Crystal	Symmetry	Case	Functional	Remark	Result
Cr3PdN	Pm-3m	-	DFT (PBEsol)	not the ground state; doubtful	DOS near EF (about ±0.4 eV) 1.284 states/eV per atom
Rb2KTaNb2O9	P3m1	-	DFT (PBEsol)	-	C44 28.83 GPa; highest Γ-point phonon frequency of the simulation cell 861.7 cm⁻¹; mixing energy relative to Rb₂KNb₃O₉ and Rb₂KTa₃O₉ in the P3m1 structure 2.261 meV per atom; Voigt-Reuss-Hill Poisson ratio ν_VRH 0.371; longitudinal wave speed cL in a polycrystal 5.319 km s⁻¹; transverse sound velocity vt of the polycrystalline aggregate 2.408 km s⁻¹
VWMoSe₆	Cm	-	PET-OMat-S (machine-learned potential)	doubtful: it includes the strain energy of another functional's geometry	formation energy per atom -0.64 eV/atom
Lu₂MgGe₂	P4/mbm	-	hybrid DFT (HSE06)	-	DOS near EF (about ±0.2 eV) 0.193 states/eV per atom
La2SnI2	P-3m1	-	r2SCAN+D3(BJ)	-	formation energy per atom -1.58 eV/atom
Pd₂Pt₈Rh	C2/m	(100) slab, 13.6 Å film	hybrid DFT (HSE06)	-	calculated band gap Eg 0.00 eV
Rh₃ZrGe₂	P6₃/mmc	neutral vacant rhodium site (Va_Rh) (11-fold site), 36-atom cell	hybrid DFT (HSE06)	-	DOS near EF (about ±0.4 eV) 0.326 states/eV per atom
GaFeMn₂	F4̄3m	(110) slab, 6.0 Å film	HISS	-	DOS near EF (about ±0.2 eV) 0.205 states/eV per atom; spin polarization around the Fermi energy 12.01 %; largest on-site spin moment 4.171 μ_B